Within DFT (PBE), an isolated sheet of ReMoTe4 is found to have a mean nearest-neighbor separation of 2.707 Å, a thickness t measured between outermost atomic centres of 4.041 Å, a length of lattice vector a of 3.413 Å, a cell parameter along the b axis of 6.278 Å and an avg. NN distance at the Re site (6 neighbors) of 2.724 Å.

LaRu2Cd2B (P4/mmm) ((001) biaxial strain, ε = +3%) was studied in DFT (PBE), where its density of states within about 0.2 eV of the Fermi energy equals 0.562 states/eV per atom.

K4Ag2AsBi (Amm2) was studied in DFT (LDA) (remark: doubtful: it includes the strain energy of another functional's geometry), where its formation energy equals -0.36 eV/atom.

A sheet of SiP (-1% biaxial strain in its plane) was studied in DFT (PBEsol), where its E_vac − E_VBM equals 5.70 eV.

TiCo (Pm-3m) ((001) biaxial strain, ε = -4.5%) was studied in DFT (PBE) (remark: doubtful), where its volume equals 12.8 Å3/atom.

Fe2BiSb2O7 (P21) was studied in PBE+U, where its total magnetic moment per atom equals 0.08 μ_B/atom.

Within DFT (PBEsol), weberite-type Y3TaO7 (C222_1) ((001) biaxial strain, ε = -1.5%) is found to have a maximum first-shell bond length around tantalum of 1.996 Å and an out-of-plane strain ε⊥ for the (001) orientation of 1.101 %.

h-BN (P63/mmc) (+1.6% uniaxial strain along [1-100]) was studied in DFT (r2SCAN), where its average electron effective mass equals 0.54 m_e.